| Compound | Space group | System | Theory | Remark | Result |
|---|---|---|---|---|---|
| oxygen vacancy near the a-HfO2/a-In2O3 interface | - | a-In2O3 side of interface 1, d = 6.5 Å | HISS | one site in one model; one charge is only metastable; the glass itself may hold the carrier; a lower structure may be missing; the same calculation in HSE06 missed its lab check | Fermi level above the amorphous In2O3 VBM at which charge states +2 and +1 have equal formation energy 3.31 eV; Fermi level above the amorphous In2O3 VBM at which charge states +2 and 0 have equal formation energy 3.21 eV |
| 5-atom ruthenium nucleus on the clean monoclinic ZrO2(-111) surface | - | no reaction with the surface | rev-vdW-DF2 | the same calculation in r2SCAN+rVV10 missed its lab check | energy of the heaped or upright form less the flat-lying form -1.21 eV |
| missing O atom with N added, near the boundary of amorphous SiO2 on amorphous InGaZnO4 (model 2) | - | a-InGaZnO4 side of interface 1, d = 2.3 Å | TASK | one site in one model; includes a wider rearrangement of the stack; the same calculation in HSE06 missed its lab check | Fermi level above the amorphous InGaZnO4 VBM at which charge states +1 and -1 have equal formation energy 1.08 eV |
| B1 magnesium monoxide | - | B substitutional on Mg (BMg), charge 0, spin 1/2, about C3v symmetry, nucleus: O with 6 Mg at 2.04 to 2.13 Å, 4.18 Å from the atom with the most spin, mean of 6 alike | r2SCAN on HSE06 geometries | - | quadrupolar coupling constant χ of oxygen-17 -0.23 MHz; net spin within the atom's Voronoi cell 0.003 electrons |
| Li2RhAl | F-43m | - | DFT (PBEsol) | not checked against measurements | Drude plasma frequency squared, (ħω_p,D)² 43.2 eV² |
| c-elemental silicon | - | Cl–Sb defect pair (Cl_i–Sb_Si), C1-symmetric defect with net charge 0 | PBEsol at r2SCAN's lattice | may depend on the cell's size and k-points | d(Cl–Si) at the defect 2.115 Å |
| a-InGaZnO (In:Ga:Zn = 4:2:3) | - | Zn atom (bonded to 3 O; to 4 O without the defect; 1.63 Å from the defect) at an O vacancy (charge 0; the missing O was bonded to 1 In, 1 Ga and 1 Zn; nearest metals Ga at 1.5 Å, Zn at 1.6 Å, In at 2.1 Å, In at 3.2 Å and In at 3.4 Å) | r2SCAN meta-GGA | not checked against measurements; a learned potential made the glass; with the core hole its sign may differ | initial-state chemical shift of the Zn 1s binding energy from its mean in the defect-free film 0.90 eV; initial-state ΔBE(Zn 1s) vs. the same atom without the defect 0.94 eV |
| bulk solid phase of LaF3 | P-3c1 | etch reaction LaF3(s) + H2(g) → LaHF2(g) + HF(g) | rev-vdW-DF2//r2SCAN+rVV10 | only r2SCAN+rVV10 has a lab check's verdict | net reaction energy per atom removed 6.42 eV |
| 4H-carborundum | - | W substitutional on Si (WSi), site 2a, first coordination shell 4 × C, average site–C distance 1.88 Å | r2SCAN with HSE06 band edges | - | no-phonon line energy for hole trapping by the defect in charge state 0 1.79 eV; reorganization energy for hole capture by the q = 0 defect 0.34 eV; mean phonon energy of the q → q + 1 hole-capture transition with q = 0 91 meV; lower-bound estimate of the Huang–Rhys parameter S for hole trapping in charge state 0 3.8; classical barrier for nonradiative hole capture in charge state 0 1.53 eV; emission bandwidth at 300 K for hole capture by a center of charge 0 0.43 eV |
| SrAu2Al2 | P4/nmm | crystal structure from r2SCAN | r2SCAN + Boltzmann transport with a constant relaxation time | this method missed its lab check on Hall coefficients for a constant mean free path; the mean Hall coefficient's sign depends on the scattering that is assumed; so anisotropic that a polycrystal's value can lie far from the mean | weak-field ordinary Hall coefficient at 295 K with the magnetic field along the a axis -2.06 ×10⁻¹⁰ m³/C; low-field ordinary RH (295 K, H ∥ c) -0.179 ×10⁻¹⁰ m³/C; direction-averaged ordinary low-field Hall coefficient RH at 295 K (negative for electrons) -1.43 ×10⁻¹⁰ m³/C |
| GeCl4 adsorbed on amorphous Al2O3 with 7.2 OH per nm² | - | coverage 0.90 per nm², intact | r2SCAN+rVV10 | one small patch, and a learned potential made the glass; the surface is metastable, as it has a lower form; a bond of the surface opens | surface deformation energy 0.38 eV; molecular deformation energy on adsorption 1.23 eV; interaction energy (E_int) of the distorted fragments, adsorbate and surface -2.53 eV; non-local van der Waals contribution to the adsorption energy -0.49 eV; zero-point vibrational energy difference upon adsorption 0.02 eV; harmonic wavenumber of the highest-frequency adsorbate mode 425 cm⁻¹ |
| amorphous InGaZnO4 with 6.9 OH per nm² | - | surface In atom (bonded to 4 O, and to Cl of the adsorbate; 1.3 Å below the adsorbate-free surface's top heavy atom) beside reacted SiMe3Cl (split into C3H9Si (on O) and Cl (on In)), coverage 0.86 per nm² | PBEsol ΔSCF on r2SCAN+rVV10 geometries | its lab check passed, but had no case like this; one small patch, and a learned potential made the glass; the surface is metastable, as it has a lower form; other products may be lower | In 3d5/2 chemical shift referenced to the substrate's own In 3d5/2 line 0.72 eV |